DFT results

According to B2GP-PLYP-D3(BJ)//ωB97X-D3(BJ), the gas-phase dissociative electron attachment e⁻ + SnMe3(OiPr) → SnMe3⁻ + OiPr (remark: not checked against measurements) has a thermochemical threshold energy at 0 K of 2.07 eV.

According to LAK on r²SCAN geometries, an O atom (bonded to 3 Ga at 1.85 to 2.03 Å) in amorphous In-Ga-O with In:Ga = 1:5 (quenched structure 2, no defects) (remark: such values missed their lab check; a learned potential made the glass) has a quadrupole coupling C_Q of ¹⁷O of 5.34 MHz.

At the LAK on r²SCAN geometries level, R3m InGaZnO4 with 11.1% of the Ga atoms replaced by W (1.4×10²¹ cm⁻³) (crystalline, Ga and Zn in distinct layers, ordered neutral dopants, lattice constants fixed at pristine r2SCAN values, dopant site symmetry m, SOC neglected) (remark: not checked against measurements; another form is close in energy, and other methods may prefer it) shows a mean energy of the second-lowest majority-spin W d level in the conduction band (above the valence band edge) of 3.87 eV, a bottom of the second-lowest majority-spin W d level in the conduction band (above the valence band edge) of 3.77 eV, a top of the second-lowest majority-spin W d level in the conduction band (above the valence band edge) of 3.97 eV, a filling of the second-lowest majority-spin W d level in the conduction band of 0.0 % and a share on W of the second-lowest majority-spin W d level in the conduction band of 65 %.

According to GGA-PBEsol, the copper impurity atom on the (0001) facet of elemental ruthenium [No. 194] (close-packed A step with fourfold microfacet, stepped (01-19) without reconstruction (A and B steps alternate, average terrace width 10.5 Å), substitutional Cu_Ru in the step-edge row, 8.1 Å of step per Cu) has a height above the unrelaxed step edge of -0.07 Å, an offset from the unrelaxed step edge towards the lower terrace of -0.12 Å and a shortest Cu-Ru distance of 2.55 Å.